Calculated properties

PW91 gives ordered Ga0.75Al0.25P0.5Sb0.25As0.25 (Pm) (SL with (m, n) = (2, 2)) a harmonic mean of the directional hole effective masses of 0.175 m0.
SCAN predicts that M'-yttrium orthotantalate (P2/c) has a harmonic mean of the directional hole effective masses of 1.855 m0.
DFT (PBEsol) gives ordered ZnSe0.5Te0.5 (Pmn2_1) a harmonic mean of the directional hole effective masses of 0.213 m0.
GFN1-xTB (tight binding) predicts that ordered W0.5Mo0.5SeS (P-6m2) (SL with (m, n) = (4, 4)) has a harmonic mean of the directional hole effective masses of 0.754 m0, a modulus of rigidity (Hill average) of 31.35 GPa, a polycrystalline Young's modulus (Hill) of 78.95 GPa, a second-order elastic constant C11 of 165.7 GPa, a second-order elastic constant C12 of 31.72 GPa and a second-order elastic constant C13 of 12.18 GPa.
revPBE gives ordered Sc0.5In0.5N (P3m1) (SL with (m, n) = (2, 2)) a harmonic mean of the directional hole effective masses of 0.593 m0.
DFT (PBEsol) predicts that TiSiC2 (P63mc) (remark: doubtful) has a harmonic mean of the directional hole effective masses of 1.562 m0.
DFT-LDA gives ordered MoSSe0.75Te0.25 (Pm) a harmonic mean of the directional hole effective masses of 0.952 m0.
PBEsol+D3 predicts that ordered Si0.5Ge0.5C3 (P-4m2) (SL with (m, n) = (1, 1)) has a harmonic mean of the directional hole effective masses of 0.430 m0, a modulus of rigidity (Hill average) of 247.8 GPa, a polycrystalline Young's modulus (Hill) of 575.7 GPa, a second-order elastic constant C11 of 626.6 GPa, a second-order elastic constant C12 of 34.42 GPa and a second-order elastic constant C13 of 145.4 GPa.
DFT (PBE) predicts that TiSnSe4 (I-4) (1 + 1 superlattice) has a harmonic mean of the directional hole effective masses of 0.547 m0.
DFT (PBEsol) predicts that Bi2ScAlO6 (R3) (SL with (m, n) = (2, 2)) (remark: doubtful) has a harmonic mean of the directional hole effective masses of 2.215 m0.
optB86b-vdW gives In3GaTeSeS2 (P3m1) (1 + 1 superlattice) a harmonic mean of the directional hole effective masses of 0.228 m0.
PBE+D3(BJ) predicts that HgZnS2 (P3m1) has a harmonic mean of the directional hole effective masses of 0.200 m0.
MS2 gives Cs2SnBr3Cl3 (R3m) (1 + 1 superlattice) (remark: doubtful) a harmonic mean of the directional hole effective masses of 1.293 m0.
DFT (PBEsol) predicts that LuYO3 (P3m1) has a harmonic mean of the directional hole effective masses of 0.856 m0.
DFT (PBEsol) gives ordered Cd0.5Zn0.5Se0.5Te0.5 (Pmm2) a harmonic mean of the directional hole effective masses of 0.145 m0.
revPBE gives ordered In0.5Ga0.5AlO3 (Cm) (SL with (m, n) = (1, 1)) a harmonic mean of the directional hole effective masses of 3.464 m0.